{"compound": "cubic PbS(100)/hexagonal SrIn2P2(0001) heterointerface, fit 3", "method": "r2SCAN+rVV10 with HSE06 band edges", "VBO (PbS relative to SrIn2P2) [eV]": -0.176, "CBO (PbS relative to SrIn2P2) [eV]": -0.735}
{"compound": "cubic SrS(100)/rhombohedral Ba3As2O8(0001) heterointerface", "method": "r2SCAN+rVV10 with HSE06 band edges", "VBO (SrS relative to Ba3As2O8) [eV]": 2.18, "CBO (SrS relative to Ba3As2O8) [eV]": -0.673}
{"compound": "Pnma BaSi2O5(100) on Pnma InSbS3(001)", "method": "r2SCAN+rVV10", "work of interfacial separation [J m-2]": 0.216, "minimum atom–atom distance between film and substrate [Å]": 3.21, "interfacial dipole shift [eV]": -0.545}
{"compound": "orthorhombic perovskite SrNbO3(010) grown on tetragonal PbTiO3(100)", "method": "r2SCAN+rVV10", "remark": "this method failed a lab check: work of separation", "work of interfacial separation [J m-2]": 3.17}
{"compound": "fcc Cu(100) grown on cubic InP(100), fit 2", "method": "r2SCAN+rVV10", "minimum atom–atom distance between film and substrate [Å]": 2.26, "interfacial dipole shift [eV]": -1.38}
{"compound": "P63/mmc Hf2S(0001) on Pnma GeSe(100)", "method": "r2SCAN+rVV10", "minimum atom–atom distance between film and substrate [Å]": 2.63, "interfacial dipole shift [eV]": 0.786}
{"compound": "SnS on Bi2Te3", "method": "r2SCAN+rVV10 with HSE06 band edges", "remark": "unreliable, as it has next to no gap", "CBO (SnS relative to Bi2Te3) [eV]": 1.92}
{"compound": "orthorhombic RbO(001) grown on monoclinic Cu2GeS3(010)", "method": "r2SCAN+rVV10", "work of interfacial separation [J m-2]": 0.501, "minimum atom–atom distance between film and substrate [Å]": 3.20, "interfacial dipole shift [eV]": -3.86}
{"compound": "hexagonal ScB2(10-11) grown on trigonal PtSe2(0001)", "method": "r2SCAN+rVV10", "work of interfacial separation [J m-2]": 1.24, "minimum atom–atom distance between film and substrate [Å]": 2.06, "contact potential across the interface [eV]": -1.13}
{"compound": "Fm-3m TiN(100) on Im-3m Nb(100)", "method": "r2SCAN+rVV10", "work of interfacial separation [J m-2]": 2.78, "minimum atom–atom distance between film and substrate [Å]": 2.23, "contact potential across the interface [eV]": -0.801}
{"compound": "face-centered cubic Pt(110) grown on orthorhombic LaRhO3(001), fit 3", "method": "r2SCAN+rVV10", "remark": "this method failed a lab check: work of separation", "work of interfacial separation [J m-2]": 2.50}
{"compound": "I-42d AgInTe2(001) on Pm-3m BaSnO3(100)", "method": "r2SCAN+rVV10 with HSE06 band edges", "VBO (AgInTe2 relative to BaSnO3) [eV]": 2.35, "CBO (AgInTe2 relative to BaSnO3) [eV]": 0.562}
{"compound": "tetragonal PtS(101)/cubic CdS(110) heterointerface", "method": "r2SCAN+rVV10 with HSE06 band edges", "VBO (PtS relative to CdS) [eV]": 1.05, "CBO (PtS relative to CdS) [eV]": 0.505}
{"compound": "2D heterostructure MoSTe/HfNI", "method": "r2SCAN+rVV10", "adhesion energy [meV Å⁻²]": 16.6, "interlayer distance [Å]": 3.91, "dipole-induced potential step at the interface [eV]": 0.0347}
{"compound": "P63/mmc NbSe2(0001) on F-43m HfPdSn(110)", "method": "r2SCAN+rVV10 with HSE06 band edges", "remark": "this method failed a lab check: a barrier's change between two metals on one substrate", "Ec − EF at the interface [eV]": 0.112, "EF − Ev at the interface [eV]": 0.468}
{"compound": "Mg2ZnO3", "space_group": "Immm", "method": "r²SCAN", "volume [Å3/atom]": 9.4}
{"compound": "P-6m2 TaN(11-20) on Pca21 ZrO2(210)", "method": "r2SCAN+rVV10", "remark": "this method failed a lab check: work of separation", "work of interfacial separation [J m-2]": 2.23}
{"compound": "InAlAs (In content 62.5%)–InGaSb (In content 37.5%) heterointerface grown on InAs(001)", "method": "HSE06 + SOC", "CBO (In0.375Ga0.625Sb relative to In0.625Al0.375As) [eV]": 0.320, "VBO (In0.625Al0.375As relative to In0.375Ga0.625Sb) [eV]": -0.820, "computed band gap Eg of In0.625Al0.375As [eV]": 0.845, "computed band gap Eg of In0.375Ga0.625Sb [eV]": 0.345}
{"compound": "orthorhombic LiC(011)/polar orthorhombic ZrO2(100) heterointerface", "method": "r2SCAN+rVV10 with HSE06 band edges", "VBO (LiC relative to ZrO2) [eV]": 0.820, "CBO (LiC relative to ZrO2) [eV]": -0.0372}
{"compound": "orthorhombic Mo2C(010) grown on orthorhombic InS(010)", "method": "r2SCAN+rVV10", "minimum atom–atom distance between film and substrate [Å]": 2.25}
{"compound": "Cd4Al6O12Te", "space_group": "I-43m", "method": "r²SCAN", "K0 [GPa]": 107}
{"compound": "YMg3Ga2", "space_group": "Immm", "method": "r²SCAN", "density ρ [g/cm^3]": 3.84, "energy relative to the most stable decomposition products [meV per atom]": 41, "cohesive energy (E_coh) [eV/atom]": 2.83, "DOS at the Fermi level [per eV per atom]": 0.38}
{"compound": "matlockite-type BaHBr(001) grown on cubic InP(110)", "method": "r2SCAN+rVV10", "work of interfacial separation [J m-2]": 0.219, "minimum atom–atom distance between film and substrate [Å]": 2.97, "interfacial dipole shift [eV]": -0.452}
{"compound": "I4/mmm MoSi2(110) on P-3m1 BaMg2As2(0001)", "method": "r2SCAN+rVV10 with HSE06 band edges", "remark": "this method failed a lab check: a barrier's change between two metals on one substrate", "Ec − EF at the interface [eV]": 0.284, "EF − Ev at the interface [eV]": 1.29}